According to MACE-MPA-0 (machine-learned potential), Na₆OTe₂ (space group Fm-3m) has a lowest Γ-point phonon frequency excluding acoustic modes (imaginary reported as negative) of 44.30 cm⁻¹.
At the r²SCAN level, Ba2ScO3F (space group P4/nmm) shows a lowest Γ-point phonon frequency excluding acoustic modes (imaginary reported as negative) of 45.18 cm⁻¹, an average κL at room temperature of 3.498 W m⁻¹ K⁻¹, a 300 K lattice thermal conductivity (LTC) transverse to the c axis of 4.310 W m⁻¹ K⁻¹, a c-axis phonon thermal conductivity κph at room temperature of 1.875 W m⁻¹ K⁻¹ and an average κL at room temperature (isotopically pure) of 3.503 W m⁻¹ K⁻¹.
According to r2SCAN+rVV10, B5N2P2As (space group I-4m2) (at 2.5 GPa) has a computed smallest direct gap of 0.409 eV.
According to r²SCAN, Cu₂Pt₃Ba (space group P6/mmm) has a unit-cell parameter a of 5.517 angstrom, a cell length c of 4.105 angstrom, a mass per unit volume of 13.04 g/cm^3 and an average nearest-neighbor distance of 2.696 angstrom.
At the r²SCAN level, Cr3Ge (space group Pm-3n) (-3% biaxial strain in the (001) plane) (remark: without LO-TO splitting) shows an ω_max(Γ) of 375 cm⁻¹.
At the DFT-LDA level, Al2In2NP2As (space group Pm) shows a mixing enthalpy with respect to Pm Al₄NP₂As and Pm In₄NP₂As of -47.63 meV per atom.
At the PET-OMAD-S (machine-learned potential) level, NiHfP (space group P-6m2) ((0001)-plane biaxial strain: -1.2%) shows a lowest Γ-point phonon frequency excluding acoustic modes (imaginary reported as negative) of 118.9 cm⁻¹.
At the DFT-LDA level, PtK₂SeS (space group C2/c) shows a me* of 0.54 mₑ.
According to PET-OMAD-S (machine-learned potential), AgGeSb (space group F-43m) has an enthalpy of formation of 0.19 eV per atom.
At the GGA-PBEsol level, PdFr₂H₆ (space group Fm-3m) (external pressure of 3 GPa) shows a volume of 17.4 Å³ per atom.
According to HISS, Cu3Sn (space group P63/mmc) (+3% biaxial strain in the (11-20) plane) has a lowest Γ-point phonon frequency excluding acoustic modes (imaginary reported as negative) of 82.03 cm⁻¹.
According to r²SCAN, BeCsAs (space group P4/nmm) (remark: doubtful: two programs disagree under PBEsol) has a me* of 0.44 mₑ.
According to PET-OMat-S (machine-learned potential), Al₅Nb₃As (space group C2) (remark: without LO-TO splitting) has an ω_max(Γ) of 343 cm⁻¹.
At the GGA-PBEsol level, monoclinic AlNbO4 (space group C2/m) shows a volume of 11.8 Å³ per atom.
At the PET-OMAD-S (machine-learned potential) level, CuCdGaS3 (space group Cm) (-3% biaxial strain in the (001) plane) shows a volume of 19.7 Å³ per atom.
At the rSCAN level, AlZnMoTi (space group Pmmm) (in the unit cell of TiMoAuAl) shows a density of states N(E) averaged over approximately EF ± 0.2 eV of 0.484 states/eV per atom and an average vF of 4.318 10⁵ m/s.
According to r2SCAN+rVV10, NiIrCa₂ (space group R3m) has a net magnetic moment μ of 0.09 μB per atom.
At the PET-OMAD-S (machine-learned potential) level, ZrTa2Ru (space group P4mm) shows a lowest Γ-point phonon frequency excluding acoustic modes (imaginary reported as negative) of 110.5 cm⁻¹.
According to r²SCAN, PdHfGe (space group F-43m) has a computed bandgap energy of 0.68 eV.
At the rMS-RPBEl level, PbSiO₃ (space group Pm-3m) ((001)-plane biaxial strain: -3%) shows a ΔE vs. the undeformed cell of 15.75 meV per atom and a mean in-plane stress (negative in compression) of -8.515 GPa.
According to r²SCAN, Al₂CuNi (space group P4/mmm) has a volume of 12.3 Å³ per atom.
At the SevenNet-l3i5+D3(BJ) (machine-learned potential) level, stannite CdCu₂SiTe₄ (space group I-42m) ((110)-plane biaxial strain: +1%) shows a lowest Γ-point phonon frequency excluding acoustic modes (imaginary reported as negative) of 41.05 cm⁻¹.
At the TM level, NiNb₃ (space group Pm-3n) shows a volume of 16.1 Å³ per atom.
According to GGA-PBEsol, SrSe₃ (space group Pc) has an average Sr-site bond length (7 nearest neighbors) of 3.156 angstrom.
According to EAM (force field), Mo₆Ta₄TiZr (space group C2/m) (external pressure of 5 GPa) has a lowest Γ-point phonon frequency excluding acoustic modes (imaginary reported as negative) of 82.56 cm⁻¹.
At the PBEsol+DMFT level, AlNi₅ (space group Cmmm) shows a computed bandgap energy of 0.00 eV.
At the HSE level, Mg4Zn4Se3S5 (space group P1) shows a volume of 22.6 Å³ per atom.
At the DFT-LDA level, Zr3CN2 (space group Immm) shows a density of states N(E) averaged over approximately EF ± 0.2 eV of 0.292 states/eV per atom.
According to GGA-PBEsol, NaMg2AlTe4 (space group I-42m) has a static k value of 8.1.
According to GGA-PBEsol, Ga₂Sc₆O (space group Fm-3m) has an enthalpy of formation of -1.03 eV per atom.
According to HSE, ZnRh₅ (space group P4/mmm) has a K0 of 243 GPa.
According to PET-OMat-S (machine-learned potential), HgZr₂ScN (space group P4/mmm) has a shear modulus (VRH average) of 74.99 GPa, a modulus of elasticity (Hill average) of 189.5 GPa, a C11 of 258.8 GPa, a C12 of 83.29 GPa, a C13 of 74.66 GPa and a C33 of 222.6 GPa.